DFT results

formula & system & theory & remark & result \\
\hline
decomposition of CH3CH(CH3)OH* into CH3C(CH3)OH* and H* over Ir(111) with MeCp preadsorbed at 1.9 × 10¹⁴ cm⁻² & A = 1.61 nm² & harmonic transition-state theory on r2SCAN+rVV10//rev-vdW-DF2 & the same calculation in rev-vdW-DF2 missed its lab check on clean surfaces' barriers; may be too fast, as any rise to the separated fragments isn't counted & log10 of the forward rate constant in s⁻¹ (200 °C) 7.0; log10 of the forward rate constant in s⁻¹ (300 °C) 7.9; log10 of the forward rate constant in s⁻¹ (400 °C) 8.6 \\
reaction Rh(C2H4)2(acac)* → Rh(CH3C(O)CHC(CH2)O)(C2H4)2* + H* on Rh(211) precovered with 7.9 O per nm² & 1.78 nm² cell, acac: acetylacetonate & rev-vdW-DF2 & the surface itself rearranges & C-H distance in the transition state (breaking bond) 1.58 Å; magnitude of the transition state's imaginary frequency (rigid slab) 869 cm-1; net Bader charge on the adsorbate in the transition state 0.55 e; zero-point correction to the forward barrier -0.15 eV \\
amorphous Ga-Zn oxide (Ga:Zn = 1:1) & Zn atom (bonded to 4 O; 2.28 Å from the defect) at an O vacancy holding two H (charge +2; as one H on metal and a hydroxyl; the missing O was bonded to 2 Ga and 1 Zn; nearest metals Ga at 1.7 Å, Ga at 1.9 Å, Zn at 2.3 Å, Zn at 2.7 Å and Ga at 3.4 Å) & HSE06 on r2SCAN geometries & such values missed their lab check; a learned potential made the glass & quadrupole coupling C_Q of ⁶⁷Zn 30.4 MHz \\
hydroxylated monoclinic HfO2(001) surface (7.6 bridging OH/nm²) & F atom (bonded to Mo; F-Mo 1.84 Å; one of 2 alike) of intact adsorbed MoF6, surface concentration Γ = 0.95 nm⁻² & PBEsol ΔSCF on r2SCAN+rVV10 geometries & not checked against measurements; at best metastable, as a reacted form is lower; less sure, as electrons probably drifted into a level that the hole pulls down & core-level F 1s binding-energy shift (relative to F bonded to Mo in gaseous MoF6) -2.92 eV \\